With DFT (PBEsol), we obtain for Al4Sb3As (space group P-43m) a ΔE_f of -0.2 eV/atom.